Calculated properties

Within the RPA on a reaction (on r2SCAN's orbitals, with some energies from r2SCAN), CuPd3Ni4 (space group P4/mmm, #123) (reaction: uptake_O2) (remark: from its rivals) is found to have a RPA-calculated energy liberated on incorporation of O2 of 4.42 eV per molecule.
I-WCu2S4 (space group I-42m, #121) (reaction: uptake_O2) was studied in the RPA on a reaction (on r2SCAN's orbitals, with some energies from r2SCAN) (remark: with the correction of another form of a product), where its RPA-calculated energy liberated on incorporation of O2 equals 4.30 eV per molecule.